{"compound": "K2LiOCl", "space_group": "P4/mmm, tetragonal", "method": "PET-MAD-S 1.6 (machine-learned potential)", "modulus of rigidity (Hill average) [GPa]": 18.80, "Hill-averaged Young's modulus [GPa]": 47.03, "stiffness matrix element C11 [GPa]": 64.98, "stiffness matrix element C12 [GPa]": 12.80, "stiffness matrix element C13 [GPa]": 9.39, "stiffness matrix element C33 [GPa]": 93.18}
{"compound": "NaTaF6 (sodium hexafluorotantalate)", "space_group": "Fm-3m, cubic", "method": "PBEsol+D3(BJ)-ATM", "modulus of rigidity (Hill average) [GPa]": 10.41, "Hill-averaged Young's modulus [GPa]": 27.45, "stiffness matrix element C11 [GPa]": 64.32, "stiffness matrix element C12 [GPa]": 5.63, "stiffness matrix element C44 [GPa]": 4.29}
{"compound": "SiGe5Sb8", "space_group": "Cc", "method": "PET-MAD-S 1.6 (machine-learned potential)", "modulus of rigidity (Hill average) [GPa]": 13.47, "Hill-averaged Young's modulus [GPa]": 35.33, "Poisson's ratio (Voigt–Reuss–Hill average)": 0.312, "longitudinal wave speed cL in a polycrystal [km s⁻¹]": 3.078, "speed of sound (shear waves, polycrystal) [km s⁻¹]": 1.610, "Debye temperature from elastic constants [K]": 170.4}
{"compound": "SrCaMgAsBi", "space_group": "Cmc21, orthorhombic", "method": "r²SCAN", "modulus of rigidity (Hill average) [GPa]": 24.65, "Hill-averaged Young's modulus [GPa]": 61.02, "Poisson's ratio (Voigt–Reuss–Hill average)": 0.238, "longitudinal wave speed cL in a polycrystal [km s⁻¹]": 3.881, "speed of sound (shear waves, polycrystal) [km s⁻¹]": 2.277}
{"compound": "barium magnesium zirconium selenide (BaMgZrSe4)", "space_group": "P4/nbm, tetragonal", "method": "PET-OMAD-S+D3(BJ) (machine-learned potential)", "modulus of rigidity (Hill average) [GPa]": 10.53, "Hill-averaged Young's modulus [GPa]": 28.12, "stiffness matrix element C11 [GPa]": 56.69, "stiffness matrix element C12 [GPa]": 8.19, "stiffness matrix element C13 [GPa]": 13.63, "stiffness matrix element C33 [GPa]": 76.15}
{"compound": "beryllium cadmium selenide (BeCdSe2)", "space_group": "Pmn21, orthorhombic", "method": "PBEsol", "modulus of rigidity (Hill average) [GPa]": 27.61, "Hill-averaged Young's modulus [GPa]": 71.98, "highest Γ-point phonon frequency of the simulation cell [1/cm]": 517.6, "Poisson's ratio (Voigt–Reuss–Hill average)": 0.304, "longitudinal wave speed cL in a polycrystal [km s⁻¹]": 4.284, "speed of sound (shear waves, polycrystal) [km s⁻¹]": 2.275}
{"compound": "LaLiOSe", "space_group": "P4/nmm, tetragonal", "method": "SevenNet-l3i5 (machine-learned potential)", "modulus of rigidity (Hill average) [GPa]": 29.56, "Hill-averaged Young's modulus [GPa]": 75.37, "stiffness matrix element C11 [GPa]": 122.3, "stiffness matrix element C12 [GPa]": 39.58, "stiffness matrix element C13 [GPa]": 33.32, "stiffness matrix element C33 [GPa]": 67.64}
{"compound": "K2AgNbO4", "space_group": "I-4", "method": "MACE-MPA-0 (machine-learned potential)", "modulus of rigidity (Hill average) [GPa]": 11.96, "Hill-averaged Young's modulus [GPa]": 32.44, "stiffness matrix element C11 [GPa]": 55.36, "stiffness matrix element C12 [GPa]": 27.89, "stiffness matrix element C13 [GPa]": 33.12, "stiffness matrix element C33 [GPa]": 41.38}